Simulation summary

Compound	Space group	Case	Theory	Remark	Result
Sc6CoSe2	P-62m	-	SevenNet-0 (machine-learned potential)	-	minimum optical phonon frequency ω<sub>min</sub> at the Γ point (imaginary modes negative) 68.63 cm⁻¹
C20H16Cl4Cu4N4	P-1	-	HSE06+D3(BJ)	-	minimum optical phonon frequency ω<sub>min</sub> at the Γ point (imaginary modes negative) 32.07 cm⁻¹
Mg2In2Se3Te2	P-3m1	-	PET-OMat-S+D3(BJ) (machine-learned potential)	-	minimum optical phonon frequency ω<sub>min</sub> at the Γ point (imaginary modes negative) 29.12 cm⁻¹
RuCo<sub>2</sub>Si<sub>2</sub>	R3m	-	PET-OMat-S (machine-learned potential)	-	minimum optical phonon frequency ω<sub>min</sub> at the Γ point (imaginary modes negative) 140.3 cm⁻¹
NbTiN	P4/nmm	-	DFT (PBEsol)	-	minimum optical phonon frequency ω<sub>min</sub> at the Γ point (imaginary modes negative) 126.2 cm⁻¹
C<sub>6</sub>H<sub>2</sub>I<sub>4</sub>	P2<sub>1</sub>/c	-	rVV10	-	minimum optical phonon frequency ω<sub>min</sub> at the Γ point (imaginary modes negative) 21.43 cm⁻¹
Ir<sub>2</sub>NiSi<sub>2</sub>	P-3m1	-	PET-OMat-S (machine-learned potential)	-	minimum optical phonon frequency ω<sub>min</sub> at the Γ point (imaginary modes negative) 117.2 cm⁻¹
AgGaBa<sub>2</sub>O<sub>4</sub>	P4/mmm	-	SevenNet-0 (machine-learned potential)	-	minimum optical phonon frequency ω<sub>min</sub> at the Γ point (imaginary modes negative) 69.64 cm⁻¹
AuAgLi<sub>2</sub>Sb<sub>4</sub>	P1	-	PET-MAD-S 1.6 (machine-learned potential)	-	minimum optical phonon frequency ω<sub>min</sub> at the Γ point (imaginary modes negative) 26.47 cm⁻¹
PtRh<sub>7</sub>	Fmm2	-	PET-OMat-S (machine-learned potential)	-	minimum optical phonon frequency ω<sub>min</sub> at the Γ point (imaginary modes negative) 108.2 cm⁻¹
RbAgSiF6	P312	-	DFT-LDA	-	minimum optical phonon frequency ω<sub>min</sub> at the Γ point (imaginary modes negative) -42.00 cm⁻¹
Al<sub>3</sub>Np	Pm-3m	+4.5% uniaxial strain along [110], other dimensions held	DFT (PBEsol)	not the ground state	minimum optical phonon frequency ω<sub>min</sub> at the Γ point (imaginary modes negative) 158.3 cm⁻¹
PtMg<sub>2</sub>Sr	Cmcm	-	PET-OMat-S (machine-learned potential)	-	minimum optical phonon frequency ω<sub>min</sub> at the Γ point (imaginary modes negative) 52.45 cm⁻¹
GaSc<sub>2</sub>YN<sub>4</sub>	Cm	-	DFT (PBEsol)	-	minimum optical phonon frequency ω<sub>min</sub> at the Γ point (imaginary modes negative) 111.1 cm⁻¹; mean high-frequency relative permittivity 9.944; isotropically averaged refractive index n(λ → ∞) 3.153
TiGe	Cmmm	on the lattice of TiSi	HSE06 hybrid DFT	-	minimum optical phonon frequency ω<sub>min</sub> at the Γ point (imaginary modes negative) 108.7 cm⁻¹
MoCr<sub>4</sub>	R-3m	-	PET-OMat-S (machine-learned potential)	-	minimum optical phonon frequency ω<sub>min</sub> at the Γ point (imaginary modes negative) 232.6 cm⁻¹